First-principles data

orthorhombic CrCs5Cl8 (space group Cmmm) by HSE06 → calculated band gap 4.3 eV
rhombohedral Cs3Y2N9H18 (space group R-3c) by r2SCAN shifted to the HSE06 gap → refractive index at 589 nm (across c) 1.74, refractive index at 589 nm (along c) 1.73
tetragonal Ni2HfLa (space group P4/mmm) by r2SCAN → permittivity at 633 nm (ε1) -0.55, permittivity at 633 nm (ε2) 17
rhombohedral NpSm3Tl3S8 (space group R-3m) by HSE06 (remark: 4f levels left out) → calculated least direct gap 1.91 eV
triclinic Sn2NpNaCl8 (space group P-1) by r2SCAN+rVV10 → volume 29 Å³ per atom
orthorhombic KCaAsO4·8H2O (space group Amm2) by r2SCAN+rVV10 → field gradient Vzz (K) -1.69 ×10²¹ V/m², field gradient's asymmetry (K) 0.82, quadrupole coupling size (K) 2.47 MHz, highest NQR line (K) 1.37 MHz, field gradient Vzz (Ca) 1.64 ×10²¹ V/m², field gradient's asymmetry (Ca) 0.40
monoclinic InBiSe2 (space group C2/m) by r2SCAN+rVV10 → states at the Fermi level per eV per atom of its element (Bi 6s) 0.00, states at the Fermi level per eV per atom of its element (Bi 6p) 0.055, states at the Fermi level per eV per atom of its element (In 5s) 0.003, states at the Fermi level per eV per atom of its element (In 5p) 0.00, states at the Fermi level per eV per atom of its element (Se 4p) 0.012
Cu8Ga (space group I4/mmm) by r2SCAN → permittivity at 633 nm (ε1) -13, permittivity at 633 nm (ε2) 5.0
RbKMg2H6 (space group P4/mmm) by r2SCAN → electrons per atom (filled shells, Rb 4p) 6.0, band centre from the valence band top (filled shells, Rb 4p) -9.90 eV, electrons per atom (filled shells, K 3p) 6.0, band centre from the valence band top (filled shells, K 3p) -12.73 eV, electrons per atom (filled shells, H 1s) 1.6, band centre from the valence band top (filled shells, H 1s) -1.76 eV
tetragonal BiIrMg2 (space group P4/mmm) by r2SCAN → bulk modulus 65 GPa
tetragonal Al12FeHf3 (space group P4/mmm) by r2SCAN → mean spins with what they induce (Fe) 1.87 μB
BiSn2S4 (space group R-3m) by r2SCAN+rVV10 → states at the Fermi level per eV per atom of its element (Bi 6s) 0.060, states at the Fermi level per eV per atom of its element (Bi 6p) 0.23, states at the Fermi level per eV per atom of its element (Sn 5s) 0.54, states at the Fermi level per eV per atom of its element (Sn 5p) 0.14, states at the Fermi level per eV per atom of its element (S 3p) 0.59
tetragonal Sn2Sr2AsP (space group P4mm) by r2SCAN+rVV10 → mean Bader basin volume (Sr) 19.6 Å³, mean Bader basin volume (Sn) 30.8 Å³, mean Bader basin volume (As) 37.3 Å³, mean Bader basin volume (P) 35.9 Å³
tetragonal PtLaCa2Ba (space group P4/mmm) by r2SCAN → unscreened plasma energy of free electrons 2.56 eV, least unscreened plasma energy over polarisations 2.40 eV, lowest plasmon 9.99 eV, plasmonic quality −ε1/ε2 at 633 nm 0.22, sunlight absorbed by an opaque piece 45 %, daylight through a 10 nm film 38 %
Sc4PS2 (space group Cmcm) by r2SCAN → electrons per atom (filled shells, Sc 3d) 2.0, band centre from the Fermi level (filled shells, Sc 3d) -2.55 eV, electrons per atom (filled shells, P 3p) 4.1, band centre from the Fermi level (filled shells, P 3p) -3.56 eV, electrons per atom (filled shells, S 3p) 4.7, band centre from the Fermi level (filled shells, S 3p) -5.58 eV
Mg4ZrNb3N8 (space group R-3m) by r2SCAN → interband ε2 (3 eV) 8.8, interband ε2 (5 eV) 3.6
rhombohedral Cr3InMn2Se8 (space group R-3m) by r2SCAN → electrons per atom (filled shells, Mn 3d) 5.3, band centre from the valence band top (filled shells, Mn 3d) -3.34 eV, electrons per atom (filled shells, In 5s) 1.0, band centre from the valence band top (filled shells, In 5s) -6.42 eV, electrons per atom (filled shells, In 5p) 1.6, electrons per atom (filled shells, Cr 3d) 4.7
monoclinic C12H14I2N2 (space group P2_1/c) by r2SCAN+rVV10 → nearest neighbours (C–H) 1.08 Å, nearest neighbours (C–N) 1.35 Å, nearest neighbours (C–C) 1.37 Å, nearest neighbours (H–I) 2.84 Å
Mg2GeO4 (space group Imma) by r2SCAN → nearest neighbours (Ge–O) 1.85 Å, nearest neighbours (Mg–O) 1.94 Å
monoclinic ZnCuCa (space group C2/m) by r2SCAN → reflectance (450 nm) 64 %, reflectance (550 nm) 71 %, reflectance (633 nm) 68 %, reflectance (650 nm) 67 %
Ca2HfO4 (space group Pbca) by r2SCAN → shear modulus 67.3 GPa, Young's modulus 173 GPa, Poisson ratio 0.29, density 5.57 g/cm³, hydrostatic bulk modulus 136 GPa, universal anisotropy index 0.12
tetragonal Zn2Pd9Y (space group P4/mmm) by r2SCAN → permittivity at 633 nm (ε1) 0.95, permittivity at 633 nm (ε2) 19
hexagonal AuCuLa (space group P-6m2) by r2SCAN → elastic constant (C11) 128 GPa, elastic constant (C12) 99.0 GPa, elastic constant (C13) 56.6 GPa, elastic constant (C33) 90.3 GPa, elastic constant (C44) 20.6 GPa
orthorhombic FeMgY (space group Cmcm) by r2SCAN → nearest neighbours (Fe–Fe) 2.41 Å, nearest neighbours (Y–Fe) 2.92 Å, nearest neighbours (Mg–Fe) 2.97 Å